First-principles data

OH-terminated α-cristobalite SiO2(101) bearing 4.9 single Si–OH groups per square nanometer, O atom (in C6H20HfN3O3Zr; bonded to H and Zr; accepting an H bond from O) of the adsorbed product of the step Zr-O-H* + Hf(NMe2)4 → Zr-O-Hf(NMe2)3* + HNMe2 (earlier: ZrCl4 binds at O-H and loses Cl as HCl, then H2O replaces the grafted group's Cl with OH, releasing HCl (three times)), at a coverage of 0.61/nm²
functional: r2SCAN on r2SCAN+rVV10 geometries
remark: the product may have lower forms
Bader charge on O in the ground state: -1.31 e
Bader charge of O with the core hole (hole charge included): -0.78 e
Bader electrons gained by the adsorbate upon core-hole creation (overestimates the charge transfer): 0.15

amorphous HfO2 with 6.7 OH per nm², surface O atom (bonded to 3 Hf; 3.9 Å below the adsorbate-free surface's top heavy atom) beside intact adsorbed HfCp(NMe2)3, coverage 0.84 per nm²
functional: r2SCAN on r2SCAN+rVV10 geometries
remark: one small patch, and a learned potential made the glass; at best metastable, as a reacted form is lower; a bond of the surface opens
Bader charge on O in the ground state: -1.27 e
Bader charge of O with the core hole (hole charge included): -0.78 e